DFT results

Mn3Ca2O8 (No. 12) by r2SCAN+U (remark: the magnetic order is undecided) → total magnetic moment per atom 0.69 μ_B/atom
Al7Ni3 (No. 229) by PBEsol → total magnetic moment per atom 0.00 μ_B/atom